Calculations on monoclinic O3Y2 with SevenNet-0 (machine-learned potential) yield an E_form of -3.54 eV per atom. In the lab, O3Y2 (C-type, Ia-3) shows a formation enthalpy of -1905 kJ/mol.

Calculations on Pb2ZrHfO6 in Amm2 with SevenNet-l3i5 (machine-learned potential) yield an E_form of -2.50 eV per atom.

With SCAN, we obtain for CoCuNiPt in P4mm (remark: doubtful: it includes the strain energy of another functional's geometry) an E_form of -0.02 eV per atom.

With PBE, we obtain for ordered PbZr0.5Ti0.5O3 in P4/mmm an E_form of -2.35 eV per atom.

With SevenNet-0 (machine-learned potential), we obtain for ordered Ga0.2In0.8P0.8As0.2 in R3m an E_form of -0.24 eV per atom.

Calculations on BiLa2Sb3 in Aem2 with PBEsol yield an E_form of -0.84 eV per atom.

With PBE, we obtain for Au2CaSi2 in I4/mmm an E_form of -0.49 eV per atom.

Calculations on Hg3SeTe2 in P-3m1 with SevenNet-l3i5 (machine-learned potential) yield an E_form of -0.03 eV per atom.

With rSCAN, we obtain for ordered K0.5Na0.5Br in P-3m1 (remark: doubtful: it includes the strain energy of another functional's geometry) an E_form of -1.93 eV per atom.

Calculations on C2GePb3 in Imm2 with r2SCAN+rVV10 (remark: doubtful: it includes the strain energy of another functional's geometry) yield an E_form of 1.10 eV per atom.

With PBE, we obtain for AlGa6P7 in R3m an E_form of -0.45 eV per atom.

With PBE, we obtain for half-Heusler NiSbSc in F-43m (remark: doubtful: it includes the strain energy of another functional's geometry) an E_form of -0.89 eV per atom.